Calculated properties

r2SCAN+rVV10 predicts that the reaction Si-CH3 + HF → Si-F + CH4 of one molecule with one Si-CH3 bond in methylated silica glass (SiCOH) with three Si atoms for every two methyl groups (simulation cell Si27C18O45H54) (attack on Si bonded to 3 O and 1 C, cleaving one 1.84 Å bond to C that carries 3 H and 1 Si, at 107°, 112° and 113° to that bond, site chosen for low product energy) (remark: this method missed its lab check on reaction energies; the glass is a bond-switching model) has a ΔE_r (free gas + empty glass → reacted glass + free gaseous byproduct, < 0 if favorable) of -1.73 eV. r2SCAN meta-GGA predicts that wurtzite Ga0.75Sc0.25N with Lu on 2.08% of the cation sites (stress-free, one quasi-random Ga35Sc12LuN48 cell, single domain) (remark: not checked against measurements) has a piezoelectric coefficient e33 of 1.48 C m⁻², a piezoelectric coefficient e31 of -0.49 C m⁻², a piezoelectric coefficient e15 of -0.25 C m⁻² and an effective piezoelectric stress coefficient e31,f of a clamped film of -1.16 C m⁻². r2SCAN meta-GGA predicts that an O atom (bonded to 3 In and 1 Zn; 3.26 Å from the defect) at an O vacancy (charge +2; the missing O was bonded to 3 In; nearest metals In at 2.2 Å, In at 2.4 Å, In at 2.6 Å, In at 3.2 Å and Zn at 3.3 Å) in amorphous In-Zn oxide (In:Zn = 2:1) (remark: not checked against measurements; a learned potential made the glass; without the cell's charged background, about 0.2 eV higher per unit of positive charge; with the core hole its sign may differ) has an initial-state O 1s core-level shift (CLS) from the mean O binding energy in the defect-free film of 0.90 eV and an O 1s binding energy shift in the initial-state approximation, relative to the same atom without the defect of 0.18 eV. HSE06 + Boltzmann transport with a constant relaxation time gives Hf2Al3 (Fdd2) (r2SCAN structure, axes c < a < b) (remark: the same calculation in r2SCAN missed its lab check on Hall coefficients for a constant mean free path) a normal Hall coefficient at 295 K (low field along a, negative for n-type conduction) of 3.67 ×10⁻¹⁰ m³/C, an ordinary Hall effect (OHE) coefficient in a weak b-axis magnetic field at 295 K (negative for electrons) of 3.12 ×10⁻¹⁰ m³/C, a 295 K low-field ordinary Hall coefficient (B along c, electrons negative, holes positive) of 4.70 ×10⁻¹⁰ m³/C and an ordinary Hall effect (OHE) coefficient averaged over orientations at 295 K (weak field, negative for electrons) of 3.83 ×10⁻¹⁰ m³/C.